HSE run on Ruddlesden-Popper Ba₂SnO₄ in I4/mmm, +4.5% shear strain between [001] and [100] finished: calculated smallest direct gap = 4.796 eV, energy relative to the unstrained cell = 4.754 meV/atom, shear stress = 2.069 GPa
evGW0@PBEsol run on tetragonal Li₃NbO₄ in I4/mmm, at 3 GPa finished: calculated band gap = 3.19 eV
GGA-PBEsol run on orthorhombic Sc₄ZnCd₃Sn₄ in Imm2 finished: bulk modulus = 74 GPa
GGA-PBEsol run on LiThNSe in R-3m finished: static permittivity = 16.5
r²SCAN run on orthorhombic Nb₂Pd₂LiAg in Amm2, on the lattice of Zr2Pd2LiAg finished: mean distance to the nearest neighbour = 2.806 Å, mean distance from the Nb site to its 10 nearest neighbours = 2.875 Å
PET-MAD-S 1.6 (machine-learned potential) run on monoclinic Ba₂SrIn₂As₂P₂ in Cm finished: volume = 29.3 Å³/atom
GGA-PBEsol run on MgRuGa in Pmmm, +2.4% biaxial strain in the (100) plane finished: density of states within about 0.2 eV of the Fermi level = 0.691 states/eV per atom, mean Fermi velocity = 4.118 10⁵ m/s, energy relative to the unstrained cell = 8.739 meV/atom, mean in-plane stress, positive in tension = 2.914 GPa
PET-OMat-S (machine-learned potential) run on tetragonal Hf₃NbPd₂ in P4mm (remark: without LO-TO splitting) finished: top optical phonon = 195 cm-1
SevenNet-0 (machine-learned potential) run on cubic Na₃SeO₄F in P4̄3m (remark: without LO-TO splitting) finished: top optical phonon = 822 cm-1
HSE run on Y6O in P-31m, on the lattice of Sc6O finished: density of states within about 0.2 eV of the Fermi level = 0.932 states/eV per atom
HSE run on monoclinic ordered Mg₀.₇₅Zn₀.₂₅O in C2/m, +1.5% biaxial strain in the (100) plane finished: calculated band gap = 4.95 eV
SevenNet-l3i5 (machine-learned potential) run on orthorhombic Y₂TiIn₂ in Immm finished: shear modulus (Hill average) = 18.96 GPa, Young's modulus (Hill average) = 51.67 GPa, Poisson's ratio (Hill average) = 0.363, longitudinal speed of sound in a polycrystal = 3.905 km/s, transverse speed of sound in a polycrystal = 1.812 km/s, elastic Debye temperature = 204.6 K
GGA-PBEsol run on CsNaMg2P2 in P4mm (remark: doubtful) finished: static permittivity = 13.1
GGA-PBEsol run on Mn6SSe2Te3 in Pm (remark: not the ground state) finished: volume = 26.4 Å³/atom
r²SCAN run on triclinic MgZn₃Ge₄As₈ in P1, on the lattice of MgZn3Si4As8 finished: lowest optical phonon at the zone centre (negative if imaginary) = 51.54 cm⁻¹
HSE run on tetragonal NaAlTe₂ in P4̄m2 finished: energy of formation = -0.77 eV/atom
GGA-PBEsol run on orthorhombic La₂Ni₂Ga in Immm finished: elastic Debye temperature = 228.4 K
GGA-PBEsol run on rhombohedral SrPbSn₂O₆ in R3 finished: energy of formation = -1.88 eV/atom
HSE run on cubic TiIr₂Ga in Fm3̄m (remark: without LO-TO splitting) finished: top optical phonon = 252 cm-1
HSE run on trigonal Ga₂Al₂N₃As in P3m1, +1% biaxial strain in the (0001) plane finished: calculated band gap = 0.00 eV
SOGGA11 run on rhombohedral Nb₃MoS₈ in R3m, -1.5% biaxial strain in the (0001) plane finished: density of states within about 0.4 eV of the Fermi level = 0.620 states/eV per atom
r²SCAN run on trigonal Ta₂Os in P3̄m1 finished: energy of formation = -0.37 eV/atom
DFT-LDA run on tetragonal Ba₂HfS₄ in I4/mmm finished: volume = 26.1 Å³/atom
HSE run on Na2AuF in R-3m finished: lowest optical phonon at the zone centre (negative if imaginary) = 54.46 cm⁻¹
DFT-LDA run on CdHg2S3 in I-4m2 finished: bulk modulus = 68 GPa
SOGGA run on tetragonal Zr₆Zn₄InSn in I4/mmm finished: density of states within about 0.4 eV of the Fermi level = 0.732 states/eV per atom, energy of mixing from Zr3Zn2In and Zr3Zn2Sn in the P4/mmm structure = -8.996 meV/atom
HSE06+D3(BJ) run on monoclinic HfTa₂Pt₂S₁₀ in C2/m finished: energy of formation = -1.02 eV/atom
GGA-PBEsol run on AuZn2Al in I-4m2 (remark: without LO-TO splitting) finished: top optical phonon = 229 cm-1
MACE-MPA-0 (machine-learned potential) run on tetragonal SrCuRuGe₂ in I4̄m2 finished: energy of formation = -0.37 eV/atom
r²SCAN+D3(BJ) run on ZrTiTe4 in C2/m finished: volume = 29.0 Å³/atom
r²SCAN run on hexagonal NaYO₂ in P6₃/mmc, +1% uniaxial strain along [11-20] finished: energy relative to the unstrained cell = 0.899 meV/atom, uniaxial stress, positive in tension = 2.042 GPa
GGA-PBEsol run on tetragonal LaFe₂C₂ in I4/mmm, +4.5% biaxial strain in the (001) plane finished: density of states within about 0.2 eV of the Fermi level = 0.528 states/eV per atom, energy relative to the unstrained cell = 41.41 meV/atom, mean in-plane stress, positive in tension = 13.27 GPa